Calculated properties

BaCoZnAs₂ (I4̄m2, No. 119) (u: 5.9, j: 0.75, double counting: fixed, bands: r2scan, kelvin: 600) was studied in r2SCAN+DMFT at 600 K with U = 5.9 eV, J = 0.75 eV and a fixed double counting, paramagnetic, where its DMFT gap in the paramagnetic phase equals 0.0 eV, its largest dynamically screened local magnetic moment along a single axis in the paramagnetic phase (DMFT) equals 0.81 μB and its maximum DMFT instantaneous local moment √⟨m_z²⟩ equals 1.59 μB.
Within r2SCAN, a (110)-oriented surface of Co₂MnSi (Imm2, No. 44) is found to have a specific surface energy of 2.17 J/m².
Nb₅O₆ (C2/m, No. 12) was studied in r2SCAN, where its ρ equals 6.84 g/cm³, its cohesive energy equals 6.74 eV per atom and its density of states at the Fermi level equals 0.292 per eV per atom.
Within r2SCAN, Zn₃InGaN₄ (C2, No. 5) is found to have a formation enthalpy of -0.12 eV per atom.
AgInS₂ (R3̄m, No. 166) was studied in HSEsol, where its calculated E_gap equals 0.81 eV. In the lab, AgInS2 (phase not stated) shows a band gap of 1.9 eV (300 K, thermal gap).
A (112̄1)-oriented surface of HfTi₂ (P6/mmm, No. 191) was studied in r2SCAN, where its specific surface energy equals 2.17 J/m².
Mg3NTe2 (P21/m) was studied in r2SCAN+rVV10, where its average volume per atom equals 22.9 A^3/atom.
AgPS₄ (P1̄, No. 2) was studied in rev-vdW-DF2, where its calculated minimum direct energy gap equals 0.75 eV.
Within r2SCAN+rVV10, CdO (F4̄3m, No. 216) is found to have a ρ of 6.61 g/cm³, a formation energy with respect to competing phases of 130 meV atom⁻¹ and a cohesive energy of 3.27 eV per atom. Experimentally, CdO (cubic, Fm-3m) has a density of 8.238 g/cm³ (300 K, X-ray cell volume) and a cohesive energy of 3.1916 eV per atom (0 K).
Hf₂TiC₃ (P3̄m1, No. 164) was studied in r2SCAN, where its formation enthalpy equals -1.01 eV per atom.
CaCuMgVSe₄ (Pnma, No. 62) was studied in r2SCAN, where its formation enthalpy equals -1.19 eV per atom.
Within r2SCAN, a (210)-oriented surface of TiNbFe₄Sn₂ (P4/mmm, No. 123) is found to have a specific surface energy of 1.89 J/m².
CrMoO₃ (R3c, No. 161) was studied in r2SCAN+U, where its ρ equals 6.00 g/cm³ and its formation energy with respect to competing phases equals 34 meV atom⁻¹.
Na₄Ga₂S₅ (P2₁/c, No. 14) was studied in HSE06, where its average volume per atom equals 22.3 A^3/atom.
AlBSF4 (P-1) was studied in r2SCAN+rVV10, where its calculated E_gap equals 2.83 eV.
Within PBEsol, ZrFe₂Si₂ (I4/mmm, No. 139) is found to have an average volume per atom of 13.4 A^3/atom.